First-principles data

Calculations on a surface Y atom (bonded to 5 O, and to S of the adsorbate; 0.9 Å below the adsorbate-free surface's top heavy atom; one of 3 alike) beside reacted EtSH (split into C2H5S (on Y) and H (on O)) on Y2O3(111) (bixbyite, clean surface) (0.52 nm⁻² coverage) with PBEsol ΔSCF on r2SCAN+rVV10 geometries (remark: its lab check passed, but had no case like this; other products may be lower; less sure for a transition metal in a compound) yield a core-level Y 3d5/2 binding-energy shift (relative to the substrate's own line) of 0.13 eV.